First-principles data

trirutile ZnTa2O6, +1.5% (100) biaxial strain | TPSS | median energy of the optical transitions 6.388 eV
triclinic NbV3O10 (space group P1, No. 1), under 1.5 GPa | HSE06 | theoretical smallest direct gap 3.253 eV
hexagonal GeO2, uniaxially strained by -0.75% along [1-100] | PBEsol (remark: doubtful) | hole mass (harmonic mean over directions) 5.799 m_e
monoclinic Co2Ni3PtSi6 (space group Pm, No. 6) | r2SCAN-L | density of states within about 0.4 eV of the Fermi level 0.279 states/eV per atom